First-principles data

compound  case  method  remark  shortest nonbonded distance from adsorbate B to surface H [Å]  largest change in B-Cl bond length on adsorption [Å]
BCl3 on H-terminated Si0.5Ge0.5(100)-(2×1), with one H per dimer atom  undissociated, 0.82 molecules/nm²  r2SCAN+rVV10  one random arrangement of the alloy  2.57  0.005